Computed values

Sr2Ag3Bi3S8 (R-3m)
functional: HSE06
calculated Eg (direct): 2.22 eV

Li3ScBr6 (C2/m)
functional: HSE06
calculated Eg (direct): 4.44 eV

Th3PN3 (P63mc)
functional: PBE
calculated Eg (direct): 1.01 eV

Cs3VCl6 (P21/c)
functional: PBE
calculated Eg (direct): 0.30 eV